Formula & Space group & System & Theory & Remark & Result \\
\hline
zinc-blende ZnS & F-43m & Sb on S's site & DFT (r2SCAN) & this charge state isn't settled & shortest Sb–Zn separation, defect charge +2 2.73 Å; off-center distance of the Sb dopant, charge state +2 0.01 Å \\
zinc telluride & - & Sb-for-Zn substitution (Sb_{Zn}) & hybrid DFT (HSE06) & - & shortest Sb–Zn separation, defect charge -1 2.61 Å; off-center distance of the Sb dopant, charge state -1 1.02 Å; shortest Sb–Zn separation, defect charge -2 2.61 Å; off-center distance of the Sb dopant, charge state -2 1.50 Å \\